r2SCAN+rVV10 predicts that rhombohedral TiMgN2 (R-3m, rhombohedral) has an atomic volume of 9.7 Å³ per atom.
the Boltzmann equation for a metal (on r2SCAN's electron-phonon coupling, with PBEsol's spin-orbit correction) gives orthorhombic CuHf3O (Cmcm, orthorhombic) an electronic mean free path ℓ at room temperature from r²SCAN, with any spin–orbit coupling correction included of 1.9 nm, a r2SCAN electron-phonon resistivity at room temperature, SOC-corrected where applicable of 95.35 μΩ cm, a r2SCAN resistivity of a square wire of width 8 nm at room temperature, including any spin-orbit correction of 60.0 μΩ cm, a Drude relaxation time at room temperature (r2SCAN, with any spin-orbit correction) of 4.4 fs, a resistivity anisotropy ρ_max/ρ_min (r2SCAN, with any spin-orbit correction) of 3.12 and an electrical resistivity due to phonon scattering at room temperature in the direction of highest conductivity (r²SCAN plus any spin-orbit coupling correction) of 53.05 μΩ cm.
r²SCAN gives the (10-11) surface of HfRuGa (P-62m) a specific surface energy of 2.00 J/m².
r²SCAN predicts that orthorhombic PtErGe (Pnma, orthorhombic) has a modulus of rigidity of 61 GPa and an elastic modulus of 159 GPa.
r²SCAN gives trigonal Ba3O2Cl (P-3m1, trigonal) an atomic volume of 24.2 Å³ per atom.
r²SCAN gives NbTe3 (P21/m) a root mean square Fermi velocity of 6.82 10⁵ m/s and a r2SCAN Drude plasma frequency averaged in the layer plane of 4.72 eV.
r²SCAN predicts that tetragonal Fe7Mn6 (I4/mmm, tetragonal) has a mass density of 7.12 g/cm³, a cohesive energy Ec of 3.98 eV/atom and a DOS at EF of 0.703 per eV per atom.
PBEsol gives hexagonal InVNbC (P63mc, hexagonal) (wavelength: 633, thickness: 10) a CIE 1976 colour parameter b* of -4, a C* value in CIELAB colour space of 4, a solar absorptance of a flat surface of 47 %, a luminous transmittance in daylight (10 nm film) of 19 %, a width of the spectral range with hyperbolic behavior of 0.00 eV and a reflectance difference between polarizations at 633 nm of 1 points.
r²SCAN predicts that Y3InN2 (P63/mmc) has a thermal-conductivity-weighted median phonon mean free path at room temperature from r2SCAN BTE calculations of 15.0 nm and a 4-phonon to total scattering rate ratio for heat-carrying modes (phonon BTE, r2SCAN, 300 K) of 9.2 %.
r2SCAN, with independent particles gives orthorhombic TlY4S2 (Cmcm, orthorhombic) an imaginary part of the film's refractive index at 365 nm of 1.81 and a film refractive index at 365 nm of 2.01.
first-order quasi-harmonic phonons in HSE06 (with r2SCAN's k-mesh correction) predicts that epsilon-CoSi has a V(300 K) from first-order QHA with HSE06 of 10.48 Å³ per atom and an absolute ratio of negative- to positive-Grüneisen mode contributions to thermal expansion at room temperature (HSE06) of 0.00 %.
r2SCAN+DMFT at 600 K with a fixed double counting, paramagnetic, with an assumed rate for phonons predicts that tetragonal Ga3Fe2Mn4 (I4/mmm, tetragonal) (double counting: fixed, bands: r2scan, kelvin: 600) has a ρ (paramagnetic, DMFT, T = 600 K) of 163 μΩ cm and a paramagnetic DMFT Seebeck coefficient at 600 K of -5 μV K⁻¹.
r²SCAN predicts that orthorhombic PtSrGe2 (Immm, orthorhombic) has a modulus of rigidity of 48 GPa and an elastic modulus of 122 GPa.
r²SCAN predicts that hexagonal SnTi4N3 (P63/mmc, hexagonal) has a mass density of 6.19 g/cm³, an energy relative to the most stable decomposition products of 21 meV per atom, a cohesive energy Ec of 6.09 eV/atom and a DOS at EF of 0.50 per eV per atom.
r2SCAN+rVV10 predicts that monoclinic Bi3AsTe6 (Pm, monoclinic) has a modulus of rigidity of 18 GPa and an elastic modulus of 45 GPa.
r²SCAN predicts that the (321) face of A15 SnZr3 has a specific surface energy of 1.63 J/m².